First-principles data

gaseous CH3CF2⁺, singlet, cation of: 1,1-difluoroethyl radical / ωB97X-D3(BJ) / zero-point energy EZP: 1.316 eV / highest harmonic frequency: 3199 cm^-1
amorphous InGaZnO4, O atom (bonded to 1 In and 3 Zn; 3.20 Å from the defect) at an O vacancy (charge 0; the missing O was bonded to 2 Ga and 1 Zn; nearest metals Ga at 1.1 Å, Zn at 2.1 Å, Ga at 2.8 Å, Ga at 3.0 Å and Ga at 3.2 Å) / LAK on r2SCAN geometries (remark: such values missed their lab check; a learned potential made the glass) / oxygen-17 quadrupolar coupling C_Q: -1.70 MHz
gaseous InMe(SiH3)⁺, singlet, cation of: methyl(silyl)indium / ωB97X-D3(BJ) / zero-point energy EZP: 1.654 eV
methylated amorphous SiO2 as a model for SiOCH, with 2.8 Si–CH3 nm⁻² and 1.4 OH nm⁻², bis(ethylcyclopentadienyl)ruthenium adsorbed on a full inhibitor layer of tris(dimethylamino)(methyl)silane (bound by SiMe(NMe2)3 + H* → SiC5H15N2* + C2H7N; 0.7 per nm²), 1.45 nm² supercell / transition-state theory on rev-vdW-DF2//r2SCAN+rVV10 (remark: not checked against measurements; one patch of a glass that a learned potential made; the slab may have a lower form; with estimated vibrations) / decadic logarithm of the molecular desorption rate constant in s⁻¹ at 150 °C: 12.0
gaseous CoF2, name: cobalt difluoride / B2GP-PLYP-D3(BJ)//ωB97X-D3(BJ) (remark: not checked against measurements; spin-contaminated) / vertical first electron affinity: 1.63 eV / adiabatic electron affinity (EA_a): 1.67 eV / vertical detachment energy of the anion: 1.77 eV
gas-phase fragmentation of the GeF3(NH2)⁻ anion to GeF2(NH2)⁻ and atomic fluorine / ωB97M-V//ωB97X-D3(BJ) (remark: not checked against measurements) / E_diss at 0 K: 3.24 eV
neutral Al atom interacting with a neutral Sc atom in vacuum, lowest-energy state found, with respect to the isolated atoms / scalar-relativistic Hartree-Fock (remark: not checked against measurements) / pair potential V(r) at r = 1 Å: 78.23 eV / pair potential V(r) at r = 1.1 Å: 52.30 eV / pair potential V(r) at r = 1.2 Å: 35.19 eV / pair potential V(r) at r = 1.3 Å: 24.10 eV / pair potential V(r) at r = 1.4 Å: 17.00 eV / pair potential V(r) at r = 1.5 Å: 12.40 eV
aqueous cleavage of the Zn-O bond of Zn(OH)(H2O)2-OGa(OH)2(H2O) (a cluster model of an oxide of In, Ga, Zn or Sn, such as IGZO or ITO) by water, hydrolyzed in pure water, 3 more waters included explicitly / PBE0-D3(BJ)/SMD//B3LYP-D4 (remark: this method missed its lab check; the change with temperature is unreliable; the metal has fewer neighbors than in many solids, so may react far more easily than its film; the metal may hold too few waters; ωB97M-V's barriers on metals are below measured ones; forms with a further bridge, which can be much lower, were left out) / log10 k (Eyring, per bond, k in s⁻¹, 80 °C, pure water): 7.1 / log10 k (Eyring, per bond, k in s⁻¹, 160 °C, pure water): 6.8
Mo/o-Hf0.5Zr0.5O2/Mo stack in short circuit ((001)-oriented Pca2_1 film, (110)-oriented metal), 8 cation planes thick, ordered alloy, bcc Mo strained to fit the film, abrupt single-domain model, polarization counted from cubic fluorite, with Nb in place of all the outermost cations and 1/2 O added for each outermost cation at its top interface, at the top electrode / RPBE on r2SCAN+rVV10 geometries (remark: the same calculation in r2SCAN+rVV10 missed its lab check; includes any change in the interface's bonding) / ferroelectric modulation of the electron barrier height (polarisation away from minus towards the electrode): 0.41 eV
LuAuIn (P-62m, No. 189), structure optimized with r2SCAN / HSE06 + Boltzmann transport with a constant mean free path (remark: the same calculation in r2SCAN missed its lab check; so anisotropic that a polycrystal's value can lie far from the mean) / 295 K ordinary Hall coeff. (low field, B along a, − for electrons, + for holes): 2.77 ×10⁻¹⁰ m³/C / ordinary weak-field Hall coefficient at 295 K with the field along the c axis (negative for electron-like carriers): 56.0 ×10⁻¹⁰ m³/C / directionally averaged low-field Hall coefficient R0 at T = 295 K: 20.5 ×10⁻¹⁰ m³/C
WH2F4 → WH2F3 + F (gas phase) / PBE0-D3(BJ)//ωB97X-D3(BJ) (remark: not checked against measurements) / BDE at 0 K: 4.78 eV
gas-phase reaction Ru(iPr-amd)2(CO)2 + H2 → RuH(iPr-amd)(CO)2 + HiPr-amd, iPr-amd: N,N'-diisopropylacetamidinato / PBE0-D3(BJ) / absolute value of the TS imaginary frequency: 410 cm^-1 / TS H-H distance (bond cleaved): 0.782 Å / d(Ru-N) of the breaking bond in the transition state: 2.781 Å / forming N-H bond length in the transition state: 1.929 Å / forming Ru-H bond length in the transition state: 2.215 Å
In-Ga-Zn oxide (amorphous, 1:3:2 metal atomic ratio), O atom (bonded to 1 In, 2 Ga and 1 Zn at 1.87 to 2.46 Å), quenched structure 7, no defects / HSE06 on r2SCAN geometries (remark: such values missed their lab check; a learned potential made the glass) / oxygen-17 quadrupolar coupling C_Q: -2.37 MHz
Ga diffusion along the Σ9 (221)[1-10] STGB in fcc Au / DFT (r2SCAN) (remark: this method missed its lab check) / solute segregation energy from the preferred site in bulk gold (negative for binding): -0.34 eV
In-Ga-Zn oxide (amorphous, 10:1:1 metal atomic ratio), O atom (bonded to 4 In; 3.60 Å from the defect) at interstitial H (charge +1; as a hydroxyl; nearest metals In at 2.5 Å, In at 2.6 Å, In at 2.6 Å, In at 2.9 Å and In at 3.1 Å) / DFT (r2SCAN) (remark: not checked against measurements; a learned potential made the glass; without the cell's charged background, about 0.2 eV higher per unit of positive charge; with the core hole its sign may differ) / initial-state O 1s core-level binding energy shift relative to the O average in the defect-free film: -0.20 eV / initial-state O 1s core-level binding energy shift relative to the same atom in the defect-free structure: -0.19 eV
the gas-phase reaction Al(CH3CH(CH3)O)(CH3)2 + SiH3OSiOSiH3 → Al(Si(CH3)(OSiH3)2)(CH3CH(CH3)O)(CH3), second reactant: a molecular model of a twofold Si, which is a silylene; surface modeled: silica / r2SCAN-D4//ωB97X-D3(BJ) (remark: not checked against measurements; the new group bends back onto the metal, which a surface may not allow) / enthalpy of reaction at 298 K: -150.1 kJ mol⁻¹
tetragonal (P42/nmc) ZrO2:Sc with Sc at a cation-site fraction of 6.25% and compensating V_O at an O-site fraction of 1.56%, 0% biaxial strain relative to the polar phase's (001) plane, lowest-energy orientation for this phase, one Zr30Sc2O63 SQS cell / DFT (LDA) (remark: not checked against measurements) / direction-averaged optical permittivity: 5.50
BHOC(CH3)(CHC(CH3)(O))* → acac* + BH* on Ir(111), acac: acetylacetonate / r2SCAN+rVV10//rev-vdW-DF2 (remark: not checked against measurements) / reaction energy with each species adsorbed separately: -0.02 eV
Al(C2H5)2F* → Al(C2H5)2* + F* on Al/Ir-terminated IrAl(110) / optB88-vdW//rev-vdW-DF2 (remark: this method puts whole depositions too far uphill) / reaction energy with each species adsorbed separately: 0.95 eV
an adlayer of SiCl on Co/Si-terminated CoSi2(110), 1.21 nm² cell / RPBE//rev-vdW-DF2 (remark: not checked against measurements) / integral formation energy per adsorbate at 0.8 nm⁻² coverage, vs. SiH4(g), HCl(g) and H2(g): -1.37 eV / integral formation energy per adsorbate at 6.6 nm⁻² coverage, vs. SiH4(g), HCl(g) and H2(g): -1.17 eV / integral formation energy per adsorbate at 7.4 nm⁻² coverage, vs. SiH4(g), HCl(g) and H2(g): -1.14 eV / integral formation energy per adsorbate at 9.9 nm⁻² coverage, vs. SiH4(g), HCl(g) and H2(g): -0.79 eV
the reactant complex of the gas-phase protolysis NbCl5 + CH3CH(CH3)OH → Nb(CH3CH(CH3)O)Cl4 + HCl, singlet / ωB97M-V//ωB97X-D3(BJ) (remark: not checked against measurements) / enthalpy at 298 K with respect to the infinitely separated reactants: -90.4 kJ mol⁻¹
tetragonal (P4mm) BaTiO3(001) sandwiched between RuO2-terminated SrRuO3(001) electrodes under short-circuit conditions, 17 cation planes thick, ending in BaO, cubic perovskite SrRuO3 strained to fit the film, abrupt single-domain model, with Pb in place of all the outermost cations at its top interface, at the bottom electrode / r2SCAN+rVV10 (remark: this method missed its lab check; sensitive to spin; a band edge is near the Fermi level in r2SCAN+rVV10, so carriers may spill into the film; includes any change in the interface's bonding) / ferroelectric modulation of the electron barrier height (polarisation away from minus towards the electrode): 0.84 eV / switching-induced shift of the electron injection barrier, extrapolated to a thick film (P away from minus toward the electrode): 1.27 eV / effective screening length of the metal–ferroelectric interface: 0.164 Å
step from cyclo[C(CHCH3)CHCHCHCH]* and O* (initial state) to cyclo[C(CHCH2)CHCHCHCH]* and OH* (final state) on the Ru(0001) facet / r2SCAN+rVV10//rev-vdW-DF2 (remark: not checked against measurements) / reaction energy with each species adsorbed separately: 0.29 eV
Ir adatom on free-standing 1L 1H-MoSe2 with one V_Mo point defect, at the preferred binding site / r2SCAN+rVV10 / perpendicular distance from the mid-plane of the sheet: 0.00 Å / Bader charge of Ir: 0.08 e / Hirshfeld atomic spin moment, Ir: 0.17 μ_B / net spin magnetization: 1 μ_B / shortest Ir-Se distance: 2.45 Å / shortest Ir-Mo distance: 3.04 Å